Simulation summary

SnFe2MgS6 (P-3m1, no. 164); r2SCAN; maximum magnetic moment on an individual atom 3.45 μ_B; magnetisation μ_0M 0.00 T; energy of the lowest non-ferromagnetic order relative to the ferromagnetic state -350 meV per magnetic atom
Cr3Mn2O8 (C2/m, no. 12); r²SCAN+U; calculated density 4.73 g/cc; formation energy with respect to competing phases 99 meV/atom; electronic density of states at the Fermi level N(E_F) 0.42 per eV per atom
CuAgCs2O4 (Amm2, no. 38); r2SCAN; formation energy from the elements -0.94 eV per atom
MoAs3 (P2_1/m, no. 11); r2SCAN; formation energy from the elements -0.05 eV per atom
ScPtZn (Cmcm); PBE; formation energy from the elements -0.94 eV per atom
Co2SrBaO5 (P4/mbm, no. 127); r²SCAN+U; maximum magnetic moment on an individual atom 2.72 μ_B; magnetisation μ_0M 0.00 T; energy of the lowest non-ferromagnetic order relative to the ferromagnetic state -253 meV per magnetic atom
Au2LuGd (Fm-3m, no. 225); r2SCAN; net magnetization 0.00 μ_B/atom
LuOI (P4/nmm, no. 129); HSE06; theoretical direct gap E_g^dir 4.60 eV
2H-CoBaO3 (P6_3/mmc, no. 194); r²SCAN+U; calculated density 6.13 g/cc; formation energy with respect to competing phases -31 meV/atom; vs experiment: density = 6.1 g/cm³ (BaNiO3 type)
Ba2SbBr (Fm-3m, no. 225); HSE06; theoretical bandgap energy 1.66 eV
MgBa3Si2O8 (P-3m1, no. 164); r2SCAN; G-modulus 55 GPa; E-modulus 141 GPa
PtMnAs (F-43m, no. 216); PBE; V/N 18.1 Å³ per atom